First-principles data

We ran r2SCAN+rVV10 on an isolated slab with 6 metal-atom layers built from bulk P42/nmc HfO2 in the (101) orientation (indexed on a 3.6 × 3.6 × 5.2 Å cell, 1×2 cell, bare, doped with 2 La for Hf and 1 O vacancy per 89 Å² cell, dopants in the middle layers) (remark: not checked against measurements; the doped film is only metastable; the k-mesh can miss a band edge) and found that its ionisation energy (face with the higher vacuum level) is 7.14 eV, its ionisation energy (face with the lower vacuum level) is 7.04 eV, its electron affinity (face with the higher vacuum level) is 2.63 eV, its electron affinity (face with the lower vacuum level) is 2.53 eV and its calculated band gap (counting any surface states) is 4.51 eV.
We ran HSE06-D3//r2SCAN+rVV10 on Si(OEt)4 adsorbed on α-cristobalite SiO2(101) with 4.9 single silanols per nm² (adsorbed without dissociation, 0.61/nm²) (remark: the same calculation in r2SCAN+rVV10 missed its lab check) and found that its adsorption energy (negative if bound) is -1.39 eV.